Relaxed structures from a DFT study of Ni on Ga's site at the P core of the Lomer edge dislocation in GaP (F-43m)

They can include metastable forms and reference structures, such as a clean host or a free molecule. Learned potentials proposed many of the starting structures, and made any amorphous part.

The defect in the dipole's cell (Ga279NiP280, net moment 3 μB), relaxed in r2SCAN:
560
Lattice="19.1433 -19.3605 -1.9294 19.1434 19.3605 1.9258 0 0 15.4207" pbc="T T T"
P 29.352 -4.6 -0.121
Ga 19.173 -17.298 -0.002
P 17.368 -15.866 -0.003
P 21.188 -15.914 -0.003
Ga 19.661 -11.769 -0.003
Ga 23.501 -11.8 -0.004
Ga 15.91 -11.674 -0.003
Ga 12.147 -11.514 -0.003
P 25.495 -10.451 -0.004
P 21.596 -10.387 -0.004
P 10.208 -10.259 -0.001
P 14.077 -10.264 -0.003
P 17.819 -10.335 -0.004
Ga 8.288 -6.422 0.001
Ga 12.123 -6.421 -0.002
Ga 15.875 -6.307 -0.004
Ga 19.599 -6.222 -0.003
Ga 23.461 -6.202 -0.004
Ga 27.422 -6.083 -0.016
Ga 31.281 -6.084 -0.015
P 10.206 -5.172 -0.001
P 6.461 -5.023 0.002
P 13.951 -5.021 -0.004
P 17.659 -4.84 -0.003
P 21.469 -4.827 -0.004
P 25.356 -4.767 -0.011
P 33.346 -4.767 -0.011
Ga 8.985 -1.201 0.002
Ga 11.421 -1.2 -0.003
Ga 5.321 -0.786 0.001
Ga 15.092 -0.787 -0.002
Ga 1.471 -0.71 0
Ga 18.944 -0.711 -0.002
Ga 22.826 -0.668 -0.005
Ga 35.876 -0.667 -0.006
Ga 26.771 -0.611 -0.037
Ga 31.93 -0.611 -0.038
P 18.788 -18.644 1.925
Ga 17.586 -14.508 1.925
Ga 21.401 -14.548 1.925
P 23.411 -13.199 1.924
P 19.544 -13.136 1.924
P 15.836 -12.997 1.924
Ga 10.207 -8.97 1.927
Ga 14.071 -8.973 1.925
Ga 17.827 -8.996 1.924
Ga 21.606 -8.996 1.924
Ga 25.496 -9.013 1.92
Ga 29.351 -9.018 1.923
P 8.272 -7.71 1.928
P 12.143 -7.709 1.926
P 15.944 -7.623 1.924
P 19.692 -7.591 1.924
P 23.533 -7.61 1.923
P 27.422 -7.549 1.911
Ga 10.201 -3.897 1.927
Ga 6.563 -3.714 1.93
Ga 13.846 -3.711 1.923
Ga 17.471 -3.483 1.924
Ga 21.29 -3.451 1.923
Ga 25.229 -3.375 1.916
Ga 33.473 -3.375 1.916
Ga 29.351 -3.258 1.864
P 8.454 -2.438 1.929
P 11.952 -2.439 1.926
P 4.913 -2.125 1.927
P 15.5 -2.125 1.926
P 19.285 -2.062 1.925
P 23.143 -2.031 1.923
P 35.558 -2.031 1.922
P 27.152 -1.933 1.914
P 31.55 -1.933 1.914
Ga 7.865 1.835 1.927
Ga 12.547 1.833 1.927
Ga 3.889 2.019 1.927
Ga 16.524 2.017 1.927
Ga 20.385 2.061 1.926
Ga 24.172 2.113 1.922
Ga 34.531 2.115 1.919
Ga 27.703 2.556 1.914
Ga 31.003 2.559 1.914
P 10.207 2.989 1.927
P 5.996 3.332 1.926
P 14.417 3.329 1.928
P 18.369 3.444 1.928
P 22.191 3.493 1.927
P 25.761 3.762 1.924
P 32.944 3.765 1.922
P 29.352 4.107 1.921
Ga 8.273 7.426 1.926
Ga 12.142 7.426 1.927
Ga 16.056 7.559 1.927
Ga 19.897 7.589 1.928
Ga 23.648 7.684 1.926
Ga 27.413 7.845 1.925
P 10.208 8.891 1.926
P 14.063 8.909 1.926
P 17.962 8.971 1.927
P 21.739 9.023 1.927
P 25.482 9.094 1.927
Ga 19.959 13.138 1.927
Ga 23.68 13.05 1.928
Ga 16.097 13.158 1.926
P 18.089 14.534 1.925
P 21.899 14.52 1.927
P 25.496 -10.45 3.849
Ga 27.386 -6.126 3.846
Ga 31.317 -6.126 3.846
P 25.358 -4.77 3.85
P 33.344 -4.77 3.85
P 29.351 -4.655 3.837
Ga 35.867 -0.671 3.849
Ga 26.787 -0.59 3.843
Ga 31.915 -0.589 3.842
P 34.044 0.785 3.849
Ga 33.043 5.085 3.849
Ga 29.352 5.353 3.849
P 12.138 11.81 3.841
Ga 19.17 -17.3 3.853
P 17.366 -15.867 3.852
P 21.186 -15.915 3.852
Ga 19.66 -11.769 3.852
Ga 23.501 -11.8 3.851
Ga 15.91 -11.675 3.852
Ga 12.146 -11.516 3.853
P 21.596 -10.387 3.851
P 10.208 -10.26 3.854
P 14.076 -10.265 3.852
P 17.819 -10.336 3.852
Ga 8.288 -6.422 3.856
Ga 12.123 -6.42 3.853
Ga 15.876 -6.307 3.851
Ga 19.599 -6.222 3.852
Ga 23.457 -6.207 3.851
P 10.206 -5.171 3.854
P 6.46 -5.023 3.857
P 13.952 -5.021 3.851
P 17.66 -4.84 3.852
P 21.471 -4.826 3.852
Ga 8.986 -1.198 3.857
Ga 11.421 -1.198 3.853
Ga 5.318 -0.787 3.855
Ga 15.095 -0.788 3.853
Ga 1.465 -0.712 3.854
Ga 18.949 -0.713 3.853
Ga 22.835 -0.672 3.851
P 7.426 0.513 3.854
P 12.987 0.509 3.854
P 3.518 0.671 3.854
P 16.896 0.67 3.854
P 20.77 0.716 3.854
P 24.658 0.783 3.852
P 28.232 1.285 3.85
P 30.473 1.289 3.85
Ga 10.207 4.461 3.854
Ga 6.158 4.719 3.854
Ga 14.255 4.717 3.855
Ga 18.157 4.811 3.855
Ga 21.973 4.85 3.855
Ga 25.661 5.082 3.851
P 8.25 5.975 3.854
P 12.165 5.975 3.854
P 16.147 6.159 3.855
P 20.014 6.222 3.855
P 23.724 6.36 3.854
P 27.42 6.564 3.852
P 31.283 6.566 3.851
Ga 14.063 10.347 3.851
Ga 17.952 10.362 3.855
Ga 21.731 10.362 3.855
Ga 25.486 10.385 3.855
P 16.026 11.749 3.853
P 23.613 11.735 3.856
P 19.866 11.768 3.855
Ga 18.268 15.91 3.852
Ga 22.086 15.877 3.854
P 20.273 17.299 3.853
P 18.788 -18.644 5.781
Ga 17.586 -14.508 5.78
Ga 21.401 -14.547 5.779
P 23.411 -13.198 5.779
P 19.544 -13.137 5.779
P 15.836 -12.998 5.78
Ga 10.207 -8.97 5.782
Ga 14.071 -8.973 5.78
Ga 17.827 -8.996 5.779
Ga 21.605 -8.997 5.779
Ga 25.491 -9.02 5.78
Ga 29.351 -9.027 5.78
P 8.272 -7.71 5.783
P 12.143 -7.709 5.78
P 15.945 -7.623 5.779
P 19.692 -7.591 5.779
P 23.533 -7.611 5.78
P 27.419 -7.559 5.78
Ga 10.201 -3.896 5.782
Ga 6.563 -3.714 5.785
Ga 13.846 -3.711 5.778
Ga 17.473 -3.483 5.78
Ga 21.291 -3.453 5.78
Ga 25.229 -3.377 5.78
Ga 33.473 -3.377 5.78
Ga 29.351 -3.233 5.78
P 8.453 -2.438 5.783
P 11.953 -2.439 5.78
P 4.912 -2.125 5.783
P 15.501 -2.125 5.781
P 19.287 -2.062 5.781
P 23.146 -2.032 5.781
P 35.555 -2.032 5.779
P 27.153 -1.931 5.78
P 31.548 -1.93 5.78
Ga 7.864 1.835 5.782
Ga 12.548 1.833 5.782
Ga 3.887 2.018 5.782
Ga 16.526 2.016 5.782
Ga 20.388 2.059 5.782
Ga 24.176 2.111 5.781
Ga 34.527 2.113 5.779
Ga 27.703 2.562 5.78
Ga 31.003 2.565 5.78
P 10.207 2.988 5.782
P 5.995 3.332 5.781
P 14.418 3.329 5.783
P 18.372 3.443 5.782
P 22.194 3.491 5.782
P 25.761 3.764 5.781
P 32.944 3.767 5.779
P 29.352 4.113 5.78
Ga 8.272 7.425 5.781
Ga 12.143 7.425 5.781
Ga 16.057 7.558 5.782
Ga 19.898 7.589 5.782
Ga 23.649 7.683 5.782
Ga 27.413 7.844 5.781
P 10.208 8.889 5.779
P 14.063 8.91 5.78
P 17.962 8.971 5.782
P 21.74 9.022 5.783
P 25.482 9.093 5.782
Ga 19.958 13.138 5.782
Ga 23.68 13.05 5.783
Ga 16.101 13.153 5.781
P 18.087 14.534 5.781
P 21.897 14.52 5.782
Ga 19.173 -17.298 7.708
P 17.368 -15.866 7.707
P 21.189 -15.914 7.707
Ga 19.66 -11.769 7.707
Ga 23.501 -11.8 7.708
Ga 15.91 -11.674 7.708
Ga 12.147 -11.514 7.709
P 25.496 -10.45 7.71
P 21.596 -10.387 7.707
P 10.208 -10.259 7.709
P 14.077 -10.264 7.707
P 17.819 -10.335 7.707
Ga 8.288 -6.422 7.711
Ga 12.123 -6.42 7.708
Ga 15.876 -6.307 7.706
Ga 19.6 -6.222 7.707
Ga 23.457 -6.207 7.708
Ga 27.386 -6.126 7.714
Ga 31.317 -6.126 7.714
P 10.206 -5.171 7.709
P 6.46 -5.023 7.712
P 13.952 -5.021 7.706
P 17.66 -4.84 7.708
P 21.471 -4.826 7.709
P 25.358 -4.77 7.71
P 33.344 -4.77 7.71
P 29.351 -4.655 7.722
Ga 8.986 -1.198 7.711
Ga 11.421 -1.198 7.706
Ga 5.318 -0.787 7.71
Ga 15.095 -0.788 7.708
Ga 1.466 -0.712 7.71
Ga 18.949 -0.713 7.709
Ga 22.835 -0.672 7.711
Ga 35.867 -0.671 7.709
Ga 26.787 -0.59 7.718
Ga 31.915 -0.589 7.717
P 7.426 0.513 7.709
P 12.987 0.509 7.709
P 3.518 0.671 7.71
P 16.896 0.67 7.709
P 20.77 0.716 7.709
P 24.658 0.784 7.711
P 34.044 0.785 7.708
P 28.232 1.285 7.71
P 30.473 1.288 7.71
Ga 10.207 4.46 7.709
Ga 6.157 4.719 7.709
Ga 14.256 4.717 7.71
Ga 18.156 4.811 7.71
Ga 21.973 4.85 7.709
Ga 25.661 5.082 7.71
Ga 33.042 5.085 7.709
Ga 29.352 5.353 7.711
P 8.25 5.975 7.709
P 12.165 5.975 7.71
P 16.146 6.16 7.71
P 20.014 6.222 7.71
P 23.724 6.36 7.71
P 27.42 6.564 7.709
P 31.283 6.565 7.708
Ga 14.068 10.34 7.71
Ga 17.953 10.362 7.71
Ga 21.73 10.362 7.71
Ga 25.486 10.385 7.709
P 16.026 11.749 7.71
P 23.612 11.735 7.71
P 12.14 11.801 7.709
P 19.866 11.768 7.71
Ga 18.267 15.908 7.709
Ga 22.084 15.877 7.71
P 20.27 17.298 7.708
P 18.795 -18.641 9.635
Ga 17.587 -14.507 9.635
Ga 21.402 -14.547 9.635
P 23.412 -13.199 9.635
P 19.545 -13.136 9.634
P 15.836 -12.997 9.635
Ga 10.207 -8.97 9.637
Ga 14.071 -8.973 9.635
Ga 17.827 -8.996 9.634
Ga 21.606 -8.996 9.635
Ga 25.496 -9.013 9.639
Ga 29.351 -9.018 9.637
P 8.271 -7.71 9.638
P 12.143 -7.708 9.635
P 15.945 -7.623 9.634
P 19.692 -7.591 9.635
P 23.533 -7.61 9.636
P 27.421 -7.55 9.648
Ga 10.201 -3.897 9.637
Ga 6.563 -3.715 9.64
Ga 13.846 -3.711 9.633
Ga 17.471 -3.483 9.635
Ga 21.29 -3.451 9.637
Ga 25.229 -3.375 9.644
Ga 33.473 -3.375 9.644
P 8.454 -2.438 9.637
P 11.952 -2.439 9.634
P 4.913 -2.125 9.638
P 15.5 -2.125 9.636
P 19.285 -2.062 9.637
P 23.144 -2.031 9.638
P 35.558 -2.031 9.637
P 27.152 -1.933 9.646
P 31.55 -1.933 9.646
Ga 7.865 1.835 9.637
Ga 12.547 1.833 9.636
Ga 3.889 2.018 9.637
Ga 16.524 2.017 9.636
Ga 20.385 2.061 9.637
Ga 24.172 2.113 9.64
Ga 34.531 2.114 9.638
Ga 27.703 2.556 9.646
Ga 31.003 2.558 9.646
P 10.207 2.988 9.637
P 5.996 3.332 9.636
P 14.417 3.329 9.638
P 18.369 3.444 9.637
P 22.191 3.493 9.637
P 25.761 3.762 9.638
P 32.943 3.765 9.636
P 29.352 4.107 9.639
Ga 8.272 7.425 9.637
Ga 12.143 7.424 9.638
Ga 16.057 7.558 9.638
Ga 19.898 7.589 9.637
Ga 23.648 7.684 9.637
Ga 27.413 7.845 9.637
P 10.208 8.889 9.639
P 14.063 8.91 9.64
P 17.962 8.971 9.638
P 21.739 9.022 9.638
P 25.482 9.094 9.637
Ga 19.958 13.137 9.638
Ga 23.679 13.05 9.638
Ga 16.101 13.153 9.638
P 18.087 14.534 9.638
P 21.897 14.52 9.637
Ga 29.351 -3.258 9.696
Ga 19.175 -17.297 11.563
P 17.37 -15.864 11.563
P 21.19 -15.914 11.562
Ga 19.661 -11.769 11.562
Ga 23.501 -11.8 11.562
Ga 15.911 -11.674 11.563
Ga 12.147 -11.514 11.564
P 25.495 -10.451 11.564
P 21.596 -10.387 11.562
P 10.208 -10.259 11.564
P 14.077 -10.264 11.563
P 17.819 -10.335 11.562
Ga 8.288 -6.422 11.566
Ga 12.123 -6.42 11.563
Ga 15.875 -6.307 11.561
Ga 19.599 -6.222 11.562
Ga 23.461 -6.202 11.563
Ga 27.422 -6.084 11.576
Ga 31.281 -6.084 11.575
P 10.206 -5.172 11.564
P 6.461 -5.023 11.567
P 13.951 -5.021 11.561
P 17.659 -4.84 11.563
P 21.469 -4.827 11.564
P 25.356 -4.767 11.571
P 33.346 -4.767 11.571
Ga 8.984 -1.201 11.566
Ga 11.421 -1.2 11.561
Ga 5.321 -0.786 11.565
Ga 15.092 -0.787 11.563
Ga 1.471 -0.711 11.565
Ga 18.944 -0.711 11.564
Ga 22.826 -0.668 11.566
Ga 35.876 -0.667 11.564
Ga 26.771 -0.611 11.598
Ga 31.93 -0.611 11.598
P 7.429 0.513 11.564
P 12.985 0.509 11.565
P 3.522 0.672 11.565
P 16.892 0.671 11.564
P 20.763 0.718 11.564
P 24.651 0.786 11.566
P 34.051 0.787 11.564
P 28.229 1.269 11.567
P 30.475 1.271 11.567
Ga 10.207 4.461 11.564
Ga 6.158 4.719 11.564
Ga 14.255 4.717 11.565
Ga 18.156 4.811 11.565
Ga 21.972 4.851 11.565
Ga 25.661 5.082 11.565
Ga 33.043 5.085 11.563
Ga 29.352 5.355 11.565
P 8.25 5.975 11.565
P 12.165 5.975 11.565
P 16.146 6.159 11.566
P 20.013 6.222 11.565
P 23.724 6.361 11.565
P 27.42 6.565 11.564
P 31.283 6.566 11.562
Ga 14.063 10.347 11.569
Ga 17.952 10.362 11.566
Ga 21.73 10.362 11.565
Ga 25.486 10.386 11.565
P 16.026 11.749 11.566
P 23.612 11.735 11.566
P 12.137 11.811 11.578
P 19.866 11.768 11.565
Ga 18.268 15.909 11.566
Ga 22.086 15.877 11.565
P 20.273 17.299 11.564
P 29.352 -4.6 11.681
P 18.795 -18.641 13.491
Ga 17.588 -14.507 13.49
Ga 21.402 -14.547 13.49
P 23.412 -13.199 13.49
P 19.545 -13.136 13.49
P 15.836 -12.997 13.49
Ga 10.207 -8.97 13.492
Ga 14.071 -8.973 13.49
Ga 17.827 -8.995 13.489
Ga 21.606 -8.995 13.49
Ga 25.497 -9.011 13.49
Ga 29.351 -9.014 13.49
P 8.272 -7.71 13.493
P 12.143 -7.708 13.491
P 15.945 -7.623 13.489
P 19.692 -7.591 13.49
P 23.533 -7.61 13.49
P 27.419 -7.552 13.49
Ga 10.201 -3.897 13.492
Ga 6.564 -3.715 13.496
Ga 13.844 -3.711 13.488
Ga 17.465 -3.483 13.49
Ga 21.277 -3.45 13.491
Ga 25.213 -3.348 13.49
Ga 33.49 -3.348 13.49
Ni 29.35 -3.112 13.49
P 8.454 -2.438 13.493
P 11.95 -2.439 13.49
P 4.917 -2.124 13.493
P 15.496 -2.124 13.491
P 19.275 -2.061 13.491
P 23.121 -2.029 13.491
P 27.15 -1.978 13.49
P 31.551 -1.979 13.49
P 35.581 -2.029 13.49
Ga 7.866 1.836 13.492
Ga 12.546 1.833 13.492
Ga 3.891 2.019 13.492
Ga 16.523 2.017 13.492
Ga 20.384 2.062 13.492
Ga 24.169 2.114 13.492
Ga 34.534 2.116 13.489
Ga 27.704 2.556 13.49
Ga 31.002 2.558 13.49
P 10.207 2.989 13.492
P 5.997 3.332 13.492
P 14.416 3.329 13.493
P 18.368 3.445 13.493
P 22.189 3.494 13.492
P 25.761 3.761 13.491
P 32.944 3.764 13.489
P 29.352 4.108 13.49
Ga 8.273 7.426 13.492
Ga 12.142 7.426 13.493
Ga 16.056 7.559 13.493
Ga 19.897 7.589 13.493
Ga 23.648 7.684 13.492
Ga 27.413 7.846 13.491
P 10.208 8.891 13.493
P 14.063 8.909 13.494
P 17.962 8.971 13.493
P 21.739 9.023 13.493
P 25.481 9.094 13.492
Ga 19.959 13.138 13.492
Ga 23.68 13.05 13.493
Ga 16.097 13.158 13.493
P 18.089 14.534 13.493
P 21.898 14.52 13.492
P 7.429 0.513 15.42
P 12.985 0.509 15.42
P 3.522 0.672 15.42
P 16.892 0.671 15.42
P 20.763 0.718 15.42
P 24.651 0.786 15.417
P 34.051 0.787 15.414
P 28.229 1.268 15.413
P 30.475 1.271 15.413
Ga 10.207 4.461 15.42
Ga 6.159 4.72 15.419
Ga 14.255 4.718 15.421
Ga 18.156 4.811 15.42
Ga 21.972 4.851 15.42
Ga 25.661 5.082 15.417
Ga 33.043 5.085 15.415
Ga 29.352 5.355 15.416
P 8.25 5.976 15.42
P 12.164 5.975 15.42
P 16.146 6.159 15.421
P 20.013 6.222 15.421
P 23.724 6.361 15.42
P 27.42 6.565 15.418
P 31.283 6.566 15.417
Ga 14.062 10.349 15.42
Ga 17.952 10.363 15.421
Ga 21.73 10.362 15.421
Ga 25.486 10.386 15.42
P 16.026 11.75 15.42
P 23.612 11.735 15.421
P 12.14 11.809 15.42
P 19.866 11.768 15.42
Ga 18.281 15.911 15.419
Ga 22.092 15.877 15.42
P 20.282 17.3 15.419
